We ran DFT-PBEsol on the band of the Si-O stretch of O bonded to Hf and Si (mixed with the Hf-O stretch of O bonded to Hf and Si; one mode per cell) at the reacting site after the step O-H* + HfCl4 → O-HfCl3* + HCl on alpha-cristobalite SiO₂ (101) surface carrying 4.9 × 10¹⁴ single silanols/cm² (cell covering 1.6 square nanometres) (remark: not checked against measurements; the product may have lower forms; rough, from few k-points) and found that its integrated IR absorption intensity per cell, summed over both in-plane polarisations is 240 km/mol.

When the band of the C-H stretch of CH2 bonded to C and N (the 3rd highest in wavenumber of 4 such; one mode per cell) at the reacting site after the step Si-H* + Hf(NEt2)4 → Si-Hf(NEt2)3* + HNEt2 on dimerized Si(100) slab (2×1 reconstruction, one terminal H per dimer atom) (cell covering 1.2 square nanometres) is calculated with r2SCAN+rVV10 (remark: not checked against measurements; the product may have lower forms), the infrared intensity I⊥ (per cell, field perpendicular to the surface plane) is 2.5 km/mol.